formula  space group  functional  formation energy [eV per atom]
tetragonal Ta$_{3}$Se$_{2}$  I4/mmm  rev-vdW-DF2  -0.50